* fluorinated (-111) face of monoclinic-phase HfO2 carrying 18.3 fluorine atoms per square nanometer, C atom (bonded to 2 H, O and C; C-O 1.47 Å, C-C 1.50 Å; one of 3 alike) of intact adsorbed Si(OEt)4, adsorption density 0.76 nm⁻²: HSE06 ΔSCF on r²SCAN+rVV10 geometries (remark: not checked against measurements; the surface is metastable, as it has a lower form; a bond of the surface opens) core-level C 1s binding-energy shift relative to C bonded to 2 H, O and C in gaseous Si(OEt)4 1.57 eV
* F-covered α-cristobalite SiO2(101) (F coverage = 4.9 nm⁻²), C atom (bonded to 3 H and Si; one of 2 alike) of intact adsorbed SiMe2(NMe2)2, adsorption density 0.61 nm⁻²: r²SCAN ΔSCF on r²SCAN+rVV10 geometries (remark: not checked against measurements) C 1s BE shift referenced to C attached to 3 H and one Si in BDMADMS vapor 0.98 eV, initial-state contribution to ΔEB(C 1s), referenced to the C site with one Si and 3 H neighbors in Si(CH3)2[N(CH3)2]2(g) 1.48 eV, ΔE_final(C 1s) (screening part of the BE shift, vs C bonded to 3 H and Si in gas-phase SiMe2(NMe2)2) -0.50 eV
* a-Al2O3 functionalized with OH at 7.2 groups/nm², C atom (bonded to 3 H and Si; one of 3 alike) of intact adsorbed SiMe3(OH), adsorption density 0.90 nm⁻²: HSE06 ΔSCF on r²SCAN+rVV10 geometries (remark: not checked against measurements; one small patch, and a learned potential made the glass; the surface is metastable, as it has a lower form) core-level C 1s binding-energy shift (relative to C bonded to 3 H and Si in gaseous SiMe3(OH)) 0.28 eV